Calculated properties

Crystal	Case	Method	Result
the first transition state in the aqueous oxidation of the Si-Si bond of SiH(OSiH3)2-SiH3 (a cluster model of silicon's native oxide) by ClO⁻	3 further explicit waters, etchant at 1 mol/L, multistep oxidation; at this point: Si-O forms	ωB97M-V/SMD//B3LYP-D4	Si-Si WBO (bond to leaving group) 0.93; net atomic charge of the silicon centre from intrinsic atomic orbitals 1.21 e; IAO charge on the leaving Si 0.32 e; Wiberg index for the partially formed Si-O bond 0.17
first transition state in the aqueous cleavage of the Si-Si bond of SiH(OSiH3)2-SiH3 (a cluster model of silicon's native oxide) by F⁻ with NH4⁺	3 further explicit waters, etchant at 1 mol/L, its parts already together, associative path; at this point: Si-F forms	ωB97M-V/SMD//B3LYP-D4	Si-Si WBO (bond to leaving group) 0.94; net atomic charge of the silicon centre from intrinsic atomic orbitals 1.19 e; IAO charge on the leaving Si 0.35 e; Wiberg index for the partially formed Si-F bond 0.20
intermediate in the aqueous oxidation of the Si-Si bond of SiH(SiH₃)₂-SiH₃ (a cluster model of silicon) by H₂O₂	2 further explicit waters, etchant at 1 mol/L, multistep oxidation; at this point: with the bond whole	ωB97M-V/SMD//B3LYP-D4	Si-Si WBO (bond to leaving group) 0.88; net atomic charge of the silicon centre from intrinsic atomic orbitals -0.02 e; IAO charge on the leaving Si 0.56 e
second transition state in the aqueous oxidation of the Si-Si bond of SiHF-Si on an edge of a ten-atom cage cut from silicon and capped with H, as on a (100) face (a cluster model of silicon) by H2SO5	3 further explicit waters, etchant at 1 mol/L, its parts already together, multistep oxidation; at this point: Si-O forms, Si-Si breaks, O-O breaks and H transfer	ωB97M-V/SMD//B3LYP-D4	Si-Si WBO (bond to leaving group) 0.76; net atomic charge of the silicon centre from intrinsic atomic orbitals 0.91 e; IAO charge on the leaving Si 0.02 e
second transition state in the aqueous oxidation of the Si-Si bond of SiH3-SiH3 (a cluster model of silicon) by HO2⁻	6 further explicit waters, etchant at 1 mol/L, multistep oxidation; at this point: Si-O forms, Si-Si breaks and O-O breaks	ωB97M-V/SMD//B3LYP-D4	Si-Si WBO (bond to leaving group) 0.69; net atomic charge of the silicon centre from intrinsic atomic orbitals 0.32 e; IAO charge on the leaving Si 0.67 e; Wiberg index for the partially formed Si-O bond 0.19
first intermediate in the aqueous cleavage of the Si-Si bond of SiH3-SiH3 (a cluster model of silicon) by OH⁻	2 further explicit waters, etchant at 1 mol/L, associative path; at this point: adduct	ωB97M-V/SMD//B3LYP-D4	Si-Si WBO (bond to leaving group) 0.96; net atomic charge of the silicon centre from intrinsic atomic orbitals 0.54 e; IAO charge on the leaving Si 0.31 e; Wiberg bond order (WBO) of the new silicon–oxygen bond 0.35
first saddle point for oxidation of the Si-Si bond of SiH₂(OH)-SiH₃, a cluster model of silicon, by H₂SO₅ in water	3 further explicit waters, etchant at 1 mol/L, its parts already together, multistep oxidation; at this point: Si-O forms and H transfer	ωB97M-V/SMD//B3LYP-D4	Si-Si WBO (bond to leaving group) 0.96; net atomic charge of the silicon centre from intrinsic atomic orbitals 0.85 e; IAO charge on the leaving Si 0.35 e; Wiberg index for the partially formed Si-O bond 0.27
the second transition state in the aqueous oxidation of the Si-Si bond of Si(OH)3-SiH2F (a cluster model of silicon) by peracetic acid	3 further explicit waters, etchant at 1 mol/L, multistep oxidation; at this point: Si-O forms, Si-Si breaks and O-O breaks	ωB97M-V/SMD//B3LYP-D4	Si-Si WBO (bond to leaving group) 0.71; net atomic charge of the silicon centre from intrinsic atomic orbitals 1.47 e; IAO charge on the leaving Si 0.94 e; Wiberg index for the partially formed Si-O bond 0.24
the second transition state in the aqueous oxidation of the Si-Si bond of SiH(OH)2-SiH3 (a cluster model of silicon) by H2O2 with HF	3 further explicit waters, etchant at 1 mol/L, its parts already together, multistep oxidation; at this point: Si-O forms, Si-Si breaks, O-O breaks and 2 H transfers	ωB97M-V/SMD//B3LYP-D4	Si-Si WBO (bond to leaving group) 0.68; net atomic charge of the silicon centre from intrinsic atomic orbitals 1.33 e; IAO charge on the leaving Si 0.29 e
second transition state in the aqueous cleavage of the Si-Si bond of SiF2-Si on an edge of a ten-atom cage cut from silicon and capped with H, as on a (100) face (a cluster model of silicon) by water (helped by NH3)	3 further explicit waters, etchant at 1 mol/L, associative path; at this point: H transfer	ωB97M-V/SMD//B3LYP-D4	Si-Si WBO (bond to leaving group) 0.91; net atomic charge of the silicon centre from intrinsic atomic orbitals 1.19 e; IAO charge on the leaving Si -0.03 e
transition state in the aqueous oxidation of the Si-Si bond of SiH3-SiH3 (a cluster model of silicon) by Cl2	3 further explicit waters, etchant at 1 mol/L, one-step oxidation; at this point: Si-O forms, Si-Cl forms, Si-Si breaks, Cl-Cl breaks and 2 H transfers	ωB97M-V/SMD//B3LYP-D4	Si-Si WBO (bond to leaving group) 0.79; net atomic charge of the silicon centre from intrinsic atomic orbitals 0.51 e; IAO charge on the leaving Si 0.33 e; Wiberg index for the partially formed Si-O bond 0.11
second transition state in the aqueous cleavage of the Si-Si bond of SiH(SiH3)(OH)-SiH3 (a cluster model of silicon) by HF2⁻ with NH4⁺	3 further explicit waters, etchant at 1 mol/L, its parts already together, associative path; at this point: Si-Si breaks and 3 H transfers	ωB97M-V/SMD//B3LYP-D4	Si-Si WBO (bond to leaving group) 0.10; net atomic charge of the silicon centre from intrinsic atomic orbitals 1.25 e; IAO charge on the leaving Si -0.27 e